Simulation summary

Ag at the Σ3(112)[1-10] symmetric tilt GB in fcc Cu (substitutional solute on the Cu site, 6.39 atoms nm⁻²) was studied in LAK + Landauer transport (remark: the same calculation in r2SCAN missed its lab check on pure metals' clean boundaries; the solute changed the boundary's structure; may not be converged), where its ΔRA relative to the clean boundary equals 0.065 fΩ m², its resistance-area product equals 0.174 fΩ m², its average reflection probability R equals 16.4 % and its Landauer conductance per unit area equals 0.9412 ×10¹⁵ S/m².
Within PBEsol + Landauer transport, Ti at the Σ5 (310)[001] symmetric tilt grain boundary of Rh (fcc) (substitutional solute on the Rh site, 4.38 atoms nm⁻²) (remark: the same calculation in r2SCAN missed its lab check on pure metals' clean boundaries; may not be converged) is found to have a ΔRA relative to the clean boundary of 0.136 fΩ m², a resistance-area product of 0.679 fΩ m², an average reflection probability R of 61.5 % and a Landauer conductance per unit area of 0.9050 ×10¹⁵ S/m².
Within r2SCAN + Landauer transport, interstitial O at the asymmetric 52.2° grain boundary (3 -4 0)/(2 -11 10) (Σ75) in bcc Mo (site ranked 58 of 142 from the most stable by a learned potential, 0.67 solute atoms per nm²) (remark: this method missed its lab check on pure metals' clean boundaries; it moved off that site as it relaxed) is found to have a ΔRA relative to the clean boundary of 0.021 fΩ m², a resistance-area product of 0.965 fΩ m², an electron reflection coefficient R (mean), (3 -4 0) side incidence of 53.6 %, an electron reflection coefficient R (mean), (2 -11 10) side incidence of 52.8 % and a Landauer conductance per unit area of 0.5512 ×10¹⁵ S/m².
NiAl (CsCl-type) Σ7(321)[-111] STGB with Al substituted for Ni (GB solute coverage = 1.09 atoms nm⁻²) was studied in LAK + Landauer transport (remark: the same calculation in r2SCAN missed its lab check on pure metals' clean boundaries; may not be converged), where its ΔRA relative to the clean boundary equals 0.044 fΩ m², its resistance-area product equals 0.834 fΩ m², its average reflection probability R equals 46.5 % and its Landauer conductance per unit area equals 0.5576 ×10¹⁵ S/m².
Within r2SCAN + Landauer transport, the H interstitial solute at the 70° (10 -6 -4 1)/(8 -6 -2 -9) asymmetric GB in hcp-Ru (site at rank 36 of 112 in descending stability according to a machine-learned interatomic potential, solute atoms per area 0.99 nm⁻²) (remark: this method missed its lab check on pure metals' clean boundaries) is found to have a ΔRA relative to the clean boundary of 0.006 fΩ m², a resistance-area product of 0.765 fΩ m², an electron reflection coefficient R (mean), (10 -6 -4 1) side incidence of 51.8 %, an electron reflection coefficient R (mean), (8 -6 -2 -9) side incidence of 57.6 % and a Landauer conductance per unit area of 0.7148 ×10¹⁵ S/m².
the Σ3 (111) symmetric tilt grain boundary about the [1-10] axis in CsCl-type RuAl, with S substituting for Ru (GB solute coverage = 3.24 atoms nm⁻²) was studied in LAK + Landauer transport (remark: the same calculation in r2SCAN missed its lab check on pure metals' clean boundaries; may not be converged), where its ΔRA relative to the clean boundary equals 0.85 fΩ m², its resistance-area product equals 2.37 fΩ m², its average reflection probability R equals 76.7 % and its Landauer conductance per unit area equals 0.3232 ×10¹⁵ S/m².
Within PBEsol + Landauer transport, P at the Σ3(111)[1-10] symmetric tilt CTB of fcc Ir (substitutional solute on the Ir site, 3.12 atoms nm⁻²) (remark: the same calculation in r2SCAN missed its lab check on pure metals' clean boundaries; may not be converged) is found to have a ΔRA relative to the clean boundary of 0.293 fΩ m², a resistance-area product of 0.390 fΩ m², an average reflection probability R of 42.7 % and a Landauer conductance per unit area of 1.095 ×10¹⁵ S/m².
Within r2SCAN + Landauer transport, scandium on the Al sublattice at the Σ5 (310)[001] symmetric tilt grain boundary in L1₂-ordered Al3Sc (GB solute coverage = 0.95 atoms nm⁻²) (remark: this method missed its lab check on pure metals' clean boundaries; may not be converged) is found to have a ΔRA relative to the clean boundary of 0.13 fΩ m², a resistance-area product of 1.92 fΩ m², an average reflection probability R of 52.6 % and a Landauer conductance per unit area of 0.2742 ×10¹⁵ S/m².
Within PBEsol + Landauer transport, interstitial F at the (211) twin boundary in θ-CuAl2 (GB solute coverage = 2.71 atoms nm⁻²) (remark: the same calculation in r2SCAN missed its lab check on pure metals' clean boundaries; may include another fault beside the boundary; may not be converged) is found to have a ΔRA relative to the clean boundary of 0.082 fΩ m², a resistance-area product of 0.949 fΩ m², an average reflection probability R of 48.4 % and a Landauer conductance per unit area of 0.5098 ×10¹⁵ S/m².